ZnNaP [P4/nmm, no. 129], Na-on-Zn antisite defect by DD-RSH-CAM → transition level above valence band (0/-1) 0.04 eV, transition level below conduction band (0/-1) 2.12 eV
Ge<sub>2</sub>S<sub>3</sub> [Pnma, no. 62], P-on-S substitution, site 4c at 0.03 0.25 0.4 by r²SCAN+rVV10 with HSE06 band edges (remark: further charges may be stable) → transition level above valence band (+1/-1) 0.08 eV, transition level below conduction band (+1/-1) 0.91 eV
1T-PtS<sub>2</sub>, interstitial Li by r²SCAN+rVV10 with HSE06 band edges → transition level above valence band (+1/0) 1.20 eV, transition level below conduction band (+1/0) 0.02 eV
monoclinic BiBa<sub>2</sub>SbO<sub>6</sub>, interstitial H by HSE06 → transition level above valence band (+1/-1) 2.43 eV, transition level below conduction band (+1/-1) 0.38 eV
alpha-Al<sub>2</sub>O<sub>3</sub>, Y-on-Al substitution next to a Mg-on-Al substitution by PBE0 → transition level above valence band (+2/+1) 0.48 eV, transition level above valence band (+1/0) 0.78 eV, transition level above valence band (0/-1) 1.47 eV
ScY<sub>3</sub>O<sub>6</sub> [Ia-3, no. 206], interstitial H by r²SCAN with HSE06 band edges (remark: further charges may be stable) → transition level above valence band (+1/-1) 3.43 eV, transition level below conduction band (+1/-1) 1.94 eV
GaInAs<sub>2</sub> [I-42d, no. 122], interstitial H by r²SCAN+rVV10 with HSE06 band edges (remark: further charges may be stable) → transition level above valence band (+1/-1) 0.80 eV, transition level below conduction band (+1/-1) 0.06 eV
monoclinic HfO2 [P21/c], Ba on Hf's site next to La on Hf's site by HSE06 (remark: the host may rearrange around Ba_Hf–La_Hf(-1)) → transition level above valence band (-1/-3) 1.75 eV, transition level below conduction band (-1/-3) 3.94 eV